## amorphous TiSi2O6, one NO molecule, at one cell's bottleneck, in a ring of 3 Ti, 3 Si and 6 O atoms, centred 2.16 Å from the nearest atom of the undisturbed glass, closest contact N to O 2.32 Å
r2SCAN on r2SCAN+rVV10 geometries results
remark: not checked against measurements; a learned potential made the glass; the search can miss sites where the gas takes an electron or reacts
bottleneck energy of the easiest permeation path through the glass, relative to the permeant in vacuum: 0.95 eV
diffusion activation energy E$_D$ (maximum along the most favourable pathway through the glass, measured from the most stable site): 1.11 eV

## vitreous Y$_2$Si$_2$O$_7$, one H2 molecule, at one cell's bottleneck, in a ring of 3 Y and 3 O atoms, centred 1.86 Å from the nearest atom of the undisturbed glass, closest contact H to O 1.86 Å
r2SCAN on r2SCAN+rVV10 geometries results
remark: not checked against measurements; a learned potential made the glass; bonds of the glass change; a lower path may be missing
bottleneck energy of the easiest permeation path through the glass, relative to the permeant in vacuum: 1.52 eV
diffusion activation energy E$_D$ (maximum along the most favourable pathway through the glass, measured from the most stable site): 1.49 eV

## vitreous InGaZnO$_4$, one Ne atom, at one cell's bottleneck, in a ring of 2 Ga, 2 In, 1 Zn and 5 O atoms, centred 1.79 Å from the nearest atom of the undisturbed glass, closest contact Ne to O 2.31 Å
PBE0-D3(BJ) on r2SCAN+rVV10 geometries results
remark: not checked against measurements; a learned potential made the glass; bonds of the glass change
bottleneck energy of the easiest permeation path through the glass, relative to the permeant in vacuum: 2.29 eV
diffusion activation energy E$_D$ (maximum along the most favourable pathway through the glass, measured from the most stable site): 1.67 eV

## amorphous As2Se3, one CO2 molecule
r2SCAN on r2SCAN+rVV10 geometries results
remark: not checked against measurements; a learned potential made the glass; in some cells a lower path may be missing, or the top is approximate, as no saddle converged
median of E$_{TS}$ − E$_{gas}$ for permeation over 5 cells (TS: highest point of the easiest path through the glass, gas: free-gas reference state): 1.25 eV
median percolation barrier for diffusion through 5 glass cells, each measured from its deepest site: 1.15 eV

## vitreous Sc$_2$O$_3$, one H2 molecule, at one cell's bottleneck, in a ring of 4 Sc and 4 O atoms, centred 1.6 Å from the nearest atom of the undisturbed glass, closest contact H to O 1.69 Å
r2SCAN on r2SCAN+rVV10 geometries results
remark: not checked against measurements; a learned potential made the glass; for the intact gas, which may also react with the glass; the top is approximate, as no saddle converged
bottleneck energy of the easiest permeation path through the glass, relative to the permeant in vacuum: 1.59 eV
diffusion activation energy E$_D$ (maximum along the most favourable pathway through the glass, measured from the most stable site): 1.06 eV

## vitreous Hf$_2$Si$_2$O$_5$N$_2$, one H2O molecule, closest guest–host pair H···O at 1.79 Å, in one cell's bottleneck centred 1.18 Å from the nearest atom of the glass without the guest
r2SCAN on r2SCAN+rVV10 geometries results
remark: not checked against measurements; a learned potential made the glass; bonds of the glass change; for the intact gas, which may also react with the glass; the gas reacts beyond the saddle
bottleneck energy of the easiest permeation path through the glass, relative to the permeant in vacuum: 2.43 eV
diffusion activation energy E$_D$ (maximum along the most favourable pathway through the glass, measured from the most stable site): 3.05 eV

## amorphous Zr2Al2O7, one H2 molecule, at one cell's bottleneck, in a ring of 2 Al, 3 Zr and 5 O atoms, centred 1.23 Å from the nearest atom of the undisturbed glass, closest contact H to O 1.71 Å
r2SCAN on r2SCAN+rVV10 geometries results
remark: not checked against measurements; a learned potential made the glass; bonds of the glass change; for the intact gas, which may also react with the glass; one of the path's saddles is unconfirmed, so the barrier may be too low; a lower path may be missing
bottleneck energy of the easiest permeation path through the glass, relative to the permeant in vacuum: 2.35 eV
diffusion activation energy E$_D$ (maximum along the most favourable pathway through the glass, measured from the most stable site): 1.86 eV

## vitreous La$_2$Si$_2$O$_7$, one N2 molecule, closest guest–host pair N···O at 2.39 Å, in one cell's bottleneck centred 1.9 Å from the nearest atom of the glass without the guest
r2SCAN on r2SCAN+rVV10 geometries results
remark: not checked against measurements; a learned potential made the glass; bonds of the glass change; what the saddle joins is unconfirmed; a lower path may be missing; the top is approximate, as no saddle converged
bottleneck energy of the easiest permeation path through the glass, relative to the permeant in vacuum: 2.52 eV
diffusion activation energy E$_D$ (maximum along the most favourable pathway through the glass, measured from the most stable site): 1.91 eV

## amorphous Na2Si2O5, one H2O molecule, at one cell's bottleneck, in a ring of 4 Na, 2 Si and 6 O atoms, centred 0.4 Å from the nearest atom of the undisturbed glass, closest contact H to O 1.60 Å
rev-vdW-DF2 on r2SCAN+rVV10 geometries results
remark: not checked against measurements; a learned potential made the glass; bonds of the glass change; for the intact gas, which may also react with the glass; a lower path may be missing
bottleneck energy of the easiest permeation path through the glass, relative to the permeant in vacuum: 0.38 eV
diffusion activation energy E$_D$ (maximum along the most favourable pathway through the glass, measured from the most stable site): 1.39 eV

## vitreous SnO$_2$, one Ar atom, at one cell's bottleneck, in a ring of 5 Sn and 5 O atoms, centred 1.46 Å from the nearest atom of the undisturbed glass, closest contact Ar to O 2.46 Å
r2SCAN on r2SCAN+rVV10 geometries results
remark: not checked against measurements; a learned potential made the glass; bonds of the glass change
bottleneck energy of the easiest permeation path through the glass, relative to the permeant in vacuum: 4.31 eV
diffusion activation energy E$_D$ (maximum along the most favourable pathway through the glass, measured from the most stable site): 2.95 eV

## vitreous Y$_2$O$_3$, one He atom
PBE0-D3(BJ) on r2SCAN+rVV10 geometries results
remark: not checked against measurements; a learned potential made the glass; in some cells counted from a lower form of the glass
median of E$_{TS}$ − E$_{gas}$ for permeation over 5 cells (TS: highest point of the easiest path through the glass, gas: free-gas reference state): 1.37 eV
median percolation barrier for diffusion through 5 glass cells, each measured from its deepest site: 1.15 eV

## methyl-terminated OSG (SiCOH) with Me/Si = 1.0 (Si$_{22}$C$_{22}$O$_{33}$H$_{66}$ cell), one NO molecule, closest guest–host pair O···H at 2.47 Å, in one cell's bottleneck centred 1.61 Å from the nearest atom of the glass without the guest
r2SCAN on r2SCAN+rVV10 geometries results
remark: not checked against measurements; the glass is a bond-switching model; the search can miss sites where the gas takes an electron or reacts; what the saddle joins is unconfirmed; a lower path may be missing; the top is approximate, as no saddle converged
bottleneck energy of the easiest permeation path through the glass, relative to the permeant in vacuum: 0.31 eV
diffusion activation energy E$_D$ (maximum along the most favourable pathway through the glass, measured from the most stable site): 0.39 eV

## BSG (Si$_{30}$B$_8$O$_{72}$, B:Si = 4:15), one HF molecule, at one cell's bottleneck, in a ring of 8 Si, 2 B and 10 O atoms, centred 2.1 Å from the nearest atom of the undisturbed glass, closest contact H to O 1.46 Å
PBE0-D3(BJ) on r2SCAN+rVV10 geometries results
remark: not checked against measurements; the glass is a bond-switching model
bottleneck energy of the easiest permeation path through the glass, relative to the permeant in vacuum: 0.25 eV
diffusion activation energy E$_D$ (maximum along the most favourable pathway through the glass, measured from the most stable site): 0.67 eV

## amorphous Si$_{52}$N$_{56}$H$_{16}$ (a model of Si-rich SiN:H at 13 at.% H concentration), one NH3 molecule, at one cell's bottleneck, in a ring of 8 Si and 7 N atoms, centred 1.47 Å from the nearest atom of the undisturbed glass, closest contact H to H 1.57 Å
r2SCAN on r2SCAN+rVV10 geometries results
remark: not checked against measurements; the glass is a bond-switching model; for the intact gas, which may also react with the glass; one of the path's saddles is unconfirmed, so the barrier may be too low; a lower path may be missing
bottleneck energy of the easiest permeation path through the glass, relative to the permeant in vacuum: 3.45 eV
diffusion activation energy E$_D$ (maximum along the most favourable pathway through the glass, measured from the most stable site): 3.81 eV

## amorphous MgSiO3, one He atom, at one cell's bottleneck, in a ring of 3 Mg, 3 Si and 6 O atoms, centred 1.73 Å from the nearest atom of the undisturbed glass, closest contact He to Mg 1.93 Å
PBE0-D3(BJ) on r2SCAN+rVV10 geometries results
remark: not checked against measurements; a learned potential made the glass
bottleneck energy of the easiest permeation path through the glass, relative to the permeant in vacuum: 1.08 eV
diffusion activation energy E$_D$ (maximum along the most favourable pathway through the glass, measured from the most stable site): 1.13 eV

## vitreous ZrSiO$_4$, one Ar atom, at one cell's bottleneck, in a ring of 5 Zr, 4 Si and 9 O atoms, centred 1.83 Å from the nearest atom of the undisturbed glass, closest contact Ar to O 2.57 Å
r2SCAN on r2SCAN+rVV10 geometries results
remark: not checked against measurements; a learned potential made the glass; bonds of the glass change
bottleneck energy of the easiest permeation path through the glass, relative to the permeant in vacuum: 1.97 eV
diffusion activation energy E$_D$ (maximum along the most favourable pathway through the glass, measured from the most stable site): 1.35 eV

## vitreous MgAl$_2$O$_4$, one triplet O2 molecule, at one cell's bottleneck, in a ring of 3 Al, 2 Mg and 5 O atoms, centred 1.61 Å from the nearest atom of the undisturbed glass, closest contact O to O 2.21 Å
rev-vdW-DF2 on r2SCAN+rVV10 geometries results
remark: not checked against measurements; a learned potential made the glass; bonds of the glass change; the search can miss sites where the gas takes an electron or reacts; for the intact gas, which may also react with the glass; the gas is partly an ion, which semilocal DFT favours; a lower path may be missing
bottleneck energy of the easiest permeation path through the glass, relative to the permeant in vacuum: 2.99 eV
diffusion activation energy E$_D$ (maximum along the most favourable pathway through the glass, measured from the most stable site): 2.52 eV

## amorphous GeS2, one Kr atom, at one cell's bottleneck, centred 1.85 Å from the nearest atom of the undisturbed glass, closest contact Kr to S 3.29 Å
PBE0-D3(BJ) on r2SCAN+rVV10 geometries results
remark: not checked against measurements; a learned potential made the glass
bottleneck energy of the easiest permeation path through the glass, relative to the permeant in vacuum: 0.46 eV
diffusion activation energy E$_D$ (maximum along the most favourable pathway through the glass, measured from the most stable site): 0.59 eV

## vitreous HfAl$_2$O$_5$, one triplet O2 molecule
r2SCAN on r2SCAN+rVV10 geometries results
remark: not checked against measurements; a learned potential made the glass; the search can miss sites where the gas takes an electron or reacts; for the intact gas, which may also react with the glass; in some cells the gas is partly an ion, which semilocal DFT favours, or the barrier is only a lower bound for its path, or a lower path may be missing, or some of the gas's spin passes to the glass, or one of the path's saddles is unconfirmed, so the barrier may be too low, or what the saddle joins is unconfirmed, or the top is approximate, as no saddle converged, or another electronic state may be lower
median of E$_{TS}$ − E$_{gas}$ for permeation over 5 cells (TS: highest point of the easiest path through the glass, gas: free-gas reference state): 3.80 eV
median percolation barrier for diffusion through 5 glass cells, each measured from its deepest site: 2.81 eV